{"compound": "zinc-blende Sn0.5Ge0.5(110)", "system": "slab thickness 4.3 Å, H-passivated", "method": "PET-OMat-S (machine-learned potential)", "surface formation energy with respect to the bulk and H2 molecules [J/m2]": 0.323}
{"compound": "Si3CGe2", "space_group": "Cm", "method": "r2SCAN", "a [Å]": 13.63, "length of lattice vector b [Å]": 3.602, "c-axis length [Å]": 8.607, "lattice angle β of the conventional cell [degrees]": 105.9}
{"compound": "HfO2 (hafnia)", "space_group": "P42/nmc, No. 137", "system": "(100) slab, 5.3 Å thick", "method": "LDA", "ionization potential [eV]": 5.0}
{"compound": "NbS2 (niobium disulfide)", "space_group": "P63/mmc, No. 194", "system": "two-dimensional crystal, thickness of 2 layers", "method": "PBE+D3(BJ)", "average distance from each atom to its closest neighbor [Å]": 2.466, "height difference Δz between the highest and lowest atoms [Å]": 8.944, "average layer spacing d_avg [Å]": 5.805}
{"compound": "ScCuSi (scandium copper silicide)", "space_group": "P31m, No. 157", "system": "Ta-for-Sc substitution, 1 out of 9", "method": "PBEsol", "a [Å]": 6.293, "c-axis length [Å]": 3.892, "average bond length at the dopant site (15 nearest neighbors) [Å]": 2.936, "volumetric strain based on volume per atom [%]": -1.376}
{"compound": "InGaAlAs3", "space_group": "P3m1", "system": "(11-20) surface, 6.2 Å film", "method": "PBE", "CBM depth below vacuum [eV]": 4.7}
{"compound": "TaNbS4", "space_group": "P-6m2", "system": "As substituting for S (next to 3 Ta), 1 in 16", "method": "r2SCAN+rVV10", "density of states N(E) averaged over approximately E_F ± 0.4 eV [states/eV per atom]": 0.608}
{"compound": "fluorite-type cobalt disilicide", "system": "Ni-for-Co substitution, 1 out of 8", "method": "r2SCAN", "density of states N(E) averaged over approximately E_F ± 0.4 eV [states/eV per atom]": 0.300}
{"compound": "CdHgSTe(11-20)", "space_group": "P3m1, No. 156", "system": "6.6 Å thick", "method": "PBE", "CBM depth below vacuum [eV]": 4.1}
{"compound": "α-copper indium diselenide(110)", "system": "4.1 Å thick", "method": "PBEsol", "surface energy γ [J/m2]": 0.4}
{"compound": "HfTiSi4", "space_group": "Amm2", "system": "neutral Si vacancy (site 2 of 4), 30-atom cell", "method": "PBEsol", "density of states N(E) averaged over approximately E_F ± 0.4 eV [states/eV per atom]": 0.287}
{"compound": "Y2TaNbO8 (yttrium tantalum niobium oxide)", "space_group": "C2, No. 5", "method": "r2SCAN", "calculated widest gap in the density of states around E_F [eV]": 4.131, "calculated energy gap between occupied and unoccupied states [eV]": 4.131}
{"compound": "ZrBeSi (zirconium beryllium silicide)", "space_group": "P63/mmc, No. 194", "method": "LDA", "calculated energy gap between occupied and unoccupied states [eV]": 0.000}
{"compound": "SrAgSeF(100)", "space_group": "P4/nmm, No. 129", "system": "6.3 Å thick", "method": "PBE", "CBM depth below vacuum [eV]": 3.1}
{"compound": "Ag5Zn8", "space_group": "I-43m", "system": "Mg substituting for Zn (12-fold site), 1 in 16", "method": "LDA", "remark": "doubtful: the k-mesh, or the interpolation on it, may be too coarse", "density of states N(E) averaged over approximately E_F ± 0.4 eV [states/eV per atom]": 0.196}
{"compound": "CdSn3O4 (cadmium tin oxide)", "system": "Ag-for-Sn substitution (site 2 of 2) in a sheet, 8.33% Ag doping", "method": "PBE+D3", "remark": "doubtful", "vacuum work function [eV]": 4.9}
{"compound": "Si4Ge3Sn", "space_group": "P3m1", "system": "neutral Ge vacancy (site 2 of 3), 32-atom cell", "method": "PBE", "average outward movement of the atoms coordinating the defect site [Å]": -0.140, "largest host-atom relaxation distance [Å]": 0.203}
{"compound": "PdNiSi2 (palladium nickel silicide)", "space_group": "P21/m, No. 11", "method": "PBEsol", "shortest interatomic distance [Å]": 2.270}
{"compound": "MgZn5Se3Te3", "space_group": "P3m1, No. 156", "system": "neutral H interstitial, 36-atom host supercell, chemical potentials taken from the elemental phases", "method": "PBE", "remark": "doubtful: it includes the strain energy of another functional's geometry", "formation energy E_f [eV]": 1.1}
{"compound": "BaCaSb4", "space_group": "Pm", "system": "neutral Ca-on-Sb antisite (site 1 of 4), 24-atom cell, from the pure elements", "method": "PET-OMat-S (machine-learned potential)", "formation energy E_f [eV]": -0.2}
{"compound": "InGaS3 (indium gallium sulfide)", "space_group": "R3c, No. 161", "method": "PBEsol", "calculated energy gap between occupied and unoccupied states [eV]": 0.138}
{"compound": "SnSiGe2", "space_group": "R3m", "system": "(11-20) surface, 6.2 Å film, hydrogen-capped", "method": "PBE", "remark": "doubtful: it includes the strain energy of another functional's geometry", "surface formation energy with respect to the bulk and H2 molecules [J/m2]": 0.141}
{"compound": "TiMo3C2N2", "space_group": "P-3m1, No. 164", "method": "PBEsol", "density of states N(E) averaged over approximately E_F ± 0.4 eV [states/eV per atom]": 0.357}
{"compound": "SeS11", "space_group": "C2", "method": "B3LYP", "remark": "doubtful: it includes the strain energy of another functional's geometry", "enthalpy of mixing ΔH_mix with respect to pure P3121 selenium and P3121 sulfur [meV/atom]": 8.257}
{"compound": "Ga3Te2Se", "system": "two-dimensional crystal", "method": "r2SCAN", "remark": "doubtful", "ionization potential [eV]": 5.4}
{"compound": "CuSe2", "space_group": "Pnnm", "system": "(100) surface, 5.0 Å film", "method": "PBEsol", "density of states N(E) averaged over approximately E_F ± 0.2 eV [states/eV per atom]": 0.579}
{"compound": "SiC3", "space_group": "Imm2, No. 44", "method": "r2SCAN", "polycrystalline shear wave velocity [km/s]": 9.195, "Θ_D (elastic) [K]": 1495}
{"compound": "BaTiO3", "space_group": "Pm-3m", "experimental value": "BaTiO3 (α): formation enthalpy = -1651.8 kJ/mol (298 K)", "method": "LDA", "formation energy [eV atom⁻¹]": -3.5}
{"compound": "Sn3SeTe2(10-10)", "space_group": "P-3m1, No. 164", "system": "7.6 Å thick", "method": "HSE06", "CBM depth below vacuum [eV]": 4.3}
{"compound": "HfZr2N3 (hafnium zirconium nitride)", "space_group": "Immm, No. 71", "method": "PET-OMat-S (machine-learned potential)", "polycrystalline shear modulus in the Voigt-Reuss-Hill approximation [GPa]": 131.0, "Young's modulus E in the Hill approximation [GPa]": 332.8, "ν_H": 0.270, "longitudinal wave speed c_L in a polycrystal [km/s]": 6.684, "polycrystalline shear wave velocity [km/s]": 3.751, "Θ_D (elastic) [K]": 543.2}
{"compound": "In4AlP2As3", "space_group": "R3m", "system": "(11-20) surface, 8.5 Å film", "method": "PET-OMat-S (machine-learned potential)", "surface energy γ [J/m2]": 0.5}
{"compound": "Ge3N4 (germanium nitride)", "space_group": "I-43d, No. 220", "system": "neutral N-site vacancy, simulation box of 28 atoms", "method": "PBEsol", "calculated energy gap between occupied and unoccupied states [eV]": 0.000}